Simulation summary

1. the gas-phase dissociative electron attachment e⁻ + WOBr2 → WOBr⁻ + Br: ωB97M-V//ωB97X-D3(BJ) (remark: not checked against measurements; a ground state's spin is unsure) thermochemical threshold Eth(0 K) 2.00 eV
2. Cu3Au-type ZrIr3, at the r2SCAN equilibrium geometry: r2SCAN ballistic conductance per unit area across the (001) plane 0.904 ×10¹⁵ S/m², ballistic conductance per unit area across the (110) plane 0.878 ×10¹⁵ S/m², ballistic conductance per unit area across the (111) plane 0.889 ×10¹⁵ S/m²
3. surface formed by adsorbing H atoms on bare bixbyite In2O3(111) at an areal density of 20.3 nm⁻², reaction 1/2 H2(g) → H(surface), A = 1.78 nm² per surface cell: RPBE//r2SCAN+rVV10 (remark: not checked against measurements; a rebuilt layer, which a real surface needn't reach; electrons probably enter the slab's conduction band, so it's sensitive to the cell and method) cumulative average reaction energy up to this coverage, starting from zero 0.02 eV, avg. reaction energy, initial coverage 13.5 nm⁻², final coverage as stated 0.19 eV
4. MgO, Al interstitial, 1E20 defects/cc, defect charge +3, free-carrier scattering off: PBEsol (partly with r2SCAN force constants) + T-matrix and Boltzmann transport (remark: the same calculation in r2SCAN missed its lab check on dopants that give free carriers; the defect's scattering is probably a little low) κL reduction at 300 K 43 %, thermal resistivity increment ΔW (300 K) 14 m K/kW